DFT results

reaction Ru(C2H5)Cp(CO)2* + O* → Ru(cyclo[CCHCHCHCH])(C2H5)(CO)2* + OH* on Ru(0001) precovered with 5.0 O per nm², cell cross-section 1.59 nm^2 by RPBE//rev-vdW-DF2 → activation barrier from the separately adsorbed reactants 1.06 eV
the reaction CH3C(CH)CH2* + O* → CH3C(CH)CH* + OH* on Mo(110) by RPBE//rev-vdW-DF2 → activation barrier from the separately adsorbed reactants 1.33 eV